formula  space group  system  theory  remark  result
GaB4As3PSb  P1  -  LDA  doubtful  CBM effective mass 0.31 mₑ
AgBi2S3Cl  P21/m  -2% biaxial strain in the (001) plane  PBEsol  -  maximum first-shell Bi–neighbour separation r_max 3.199 Å; out-of-plane strain ε⊥ for the (001) orientation 2.330 %
In2Ga2Te3Se3  Cm  -  AK13  -  CBM effective mass 0.27 mₑ
Mo4CrSi3  I4/mcm  +0.5% biaxial strain in the (100) plane  r²SCAN  -  near-Fermi-level density of states (DOS, window half-width ≈ 0.4 eV) 0.663 states/eV per atom; total energy per atom referenced to zero strain 0.934 meV/atom; avg. in-plane stress (+ = tension) 2.272 GPa